Cohesive energy, by material and method

orthorhombic BaCl2 (Pnma): calculated: DFT-r2SCAN 4.49 eV/atom; r²SCAN+rVV10 4.65 eV/atom; diffusion Monte Carlo on cohesion (with LDA's fixed nodes) 4.52 eV/atom | lab: 305.5 kcal/mol, or 4.416 eV per atom; 304.6 kcal/mol, or 4.403 eV per atom; 1282 kJ/mol, or 4.429 eV per atom (298.15 K, enthalpy of atomisation at 298 K); 4.42 eV per atom (heats of formation)
monoclinic CuO (C2/c): calculated: r²SCAN+rVV10 4.28 eV/atom; DFT-r2SCAN 4.13 eV/atom | lab: 744.8 kJ/mol, or 3.86 eV per atom (298 K); 3.8272 eV per atom (monoclinic, 0 K); 741 kJ/mol, or 3.84 eV per atom (heats of formation)
ScBr3 (R-3): calculated: r²SCAN+rVV10 4.12 eV/atom | lab: 3.68 eV per atom (heats of formation)
AlB2-type TiB2: calculated: r²SCAN+rVV10 6.97 eV/atom; DFT-r2SCAN 6.8 eV/atom; DFT-PBE 6.99 eV/atom; RPA, on the r²SCAN structure 6.31 eV/atom | lab: 1860 kJ/mol, or 6.426 eV per atom
fcc Pd: calculated: r²SCAN+rVV10 4.45 eV/atom; DFT-r2SCAN 4.1 eV/atom | lab: 3.91 eV per atom (fcc); 3.89 eV per atom (fcc); 376.6 kJ/mol, or 3.903 eV per atom (bulk heat of sublimation); 93 kcal/mol, or 4.03 eV per atom (heat of atomization)
rutile CoF2: calculated: RPA, on the r²SCAN+U structure 4.1 eV/atom; r²SCAN+rVV10 4.51 eV/atom; DFT-r2SCAN 4.41 eV/atom | lab: 4.37 eV per atom (heats of formation)
ZrF4 (C2/c): calculated: DFT-r2SCAN 5.88 eV/atom | lab: 5.85 eV per atom (heats of formation)
rock-salt ZrC: calculated: the RPA on formation and cohesion (on r²SCAN's orbitals) 7.52 eV/atom; DFT-PBE 7.89 eV/atom; DFT-r2SCAN 7.65 eV/atom; RPA, on the r²SCAN structure 7.52 eV/atom; r²SCAN+rVV10 7.88 eV/atom | lab: 7.79 eV per atom (NaCl type)